Calculated properties

r²SCAN gives ZrRh2 [C2/m] a states at the Fermi level of 0.74 per eV per atom.
r²SCAN gives YPbH [P-6m2] a states at the Fermi level of 0.22 per eV per atom.
r²SCAN gives Ca2Rh3PtSb4 [P-4m2] a states at the Fermi level of 0.51 per eV per atom.
r²SCAN gives Zr3Ag2Zn4 [P-3m1] a states at the Fermi level of 0.32 per eV per atom.
r²SCAN predicts that V2CuSb3 [P-4m2] has a states at the Fermi level of 0.23 per eV per atom.
r2SCAN+rVV10 gives FeNbSe2 [P2_1/c] a states at the Fermi level of 0.19 per eV per atom.
r2SCAN+rVV10 gives FrYCuS3 [Cmcm] a states at the Fermi level of 0.36 per eV per atom.
r²SCAN gives LaRhGe [P21/c] a states at the Fermi level of 0.73 per eV per atom.